We ran r2SCAN+rVV10 on titanium incorporated on the vanadium sublattice (Ti_V) in tetragonal MnV2O4 (I4_1/amd) (1 in 8) (remark: not the ground state) and found that its near-EF spin polarization is 90.97 %, its total spin magnetic moment of the cell is 35 Bohr magnetons and its largest single-site spin moment (m_max) is 4.167 Bohr magnetons.
When Mn substituting for Sb in Ba2MgSbO6 (Fm-3m) (1 in 4) is calculated with hybrid DFT (HSE06), the near-EF spin polarization is -92.97 %, the total spin magnetic moment of the cell is 2 Bohr magnetons and the largest single-site spin moment (m_max) is 2.777 Bohr magnetons.
When Y2CoNi3Si4 (P-4m2) is calculated with DFT (PBEsol), the near-EF spin polarization is 1.61 % and the largest single-site spin moment (m_max) is 0.264 Bohr magnetons.
We ran DFT (r2SCAN) on oxygen incorporated on the nitrogen sublattice (O_N) in Co3CdN (Pm-3m) (1 in 7) and found that its near-EF spin polarization is -63.60 %.
When Eu2Zn3In (Cm) is calculated with DFT (PBEsol), the near-EF spin polarization is 73.15 %, the largest single-site spin moment (m_max) is 6.804 Bohr magnetons and the mixing energy relative to EuIn2 and EuZn2 in the Imma structure is 6.430 meV per atom.
We ran DFT (PBEsol) on MgCr5Se8 (F-43m) and found that its near-EF spin polarization is 97.86 % and its largest single-site spin moment (m_max) is 3.478 Bohr magnetons.
We ran hybrid DFT (HSE06) on a (100) film of Sr2IrO3 (about 7 Å thick (on the ordered crystal's own axes), with Cu for the outermost Ir) (remark: doubtful) and found that its near-EF spin polarization is 14.79 % and its largest single-site spin moment (m_max) is 0.520 Bohr magnetons.
When the MnFe2Co(110) surface (Pmm2) (5.7 Å film) is calculated with hybrid DFT (HSE06) (remark: doubtful), the near-EF spin polarization is -7.34 %.
We ran MVS on tungsten incorporated on the iron sublattice (W_Fe) in Heusler Co2FeSi (1 in 8) (remark: doubtful) and found that its near-EF spin polarization is -6.79 %.
We ran optPBE-vdW on gallium incorporated on the gold sublattice (Ga_Au) (13-fold site) in Ni3Au4 (I4/mmm) (1 in 20) (remark: doubtful) and found that its near-EF spin polarization is -18.99 %.
When cadmium incorporated on the vanadium sublattice (Cd_V) in rutile VO2 (P4_2/mnm) (1 in 8) is calculated with hybrid DFT (HSE06), the near-EF spin polarization is 100 %, the total spin magnetic moment of the cell is 5 Bohr magnetons and the largest single-site spin moment (m_max) is 1.527 Bohr magnetons.
When manganese incorporated on the iron sublattice (Mn_Fe) in Ti2FeAl3 (P6_3/mmc) (16.7% Mn) is calculated with DFT (PBEsol) (remark: doubtful: the cells may be in different spin or electronic states, so their differences needn't come from the stated change), the near-EF spin polarization is 1.49 %, the total spin magnetic moment of the cell is 1.389 Bohr magnetons and the largest single-site spin moment (m_max) is 0.967 Bohr magnetons.
When iron incorporated on the iridium sublattice (Fe_Ir) in Ca5Ir3O12 (P-62m) (1 in 6) is calculated with DFT (PBEsol), the near-EF spin polarization is 4.06 %, the total spin magnetic moment of the cell is 2.027 Bohr magnetons and the largest single-site spin moment (m_max) is 3.102 Bohr magnetons.
When the (100) surface of Fe3Pt4Ni2 (C2/m) (7.8 Å film) is calculated with DFT (PBEsol) (remark: doubtful), the near-EF spin polarization is -47.07 %.
When the CoCu2(11-20) surface (P-6m2) (3.7 Å film) is calculated with DFT (r2SCAN) (remark: doubtful), the near-EF spin polarization is -48.27 %.
When the CrAg8(001) surface (I4/mmm) (6.1 Å film) is calculated with hybrid DFT (HSE06), the near-EF spin polarization is 16.62 % and the largest single-site spin moment (m_max) is 4.396 Bohr magnetons.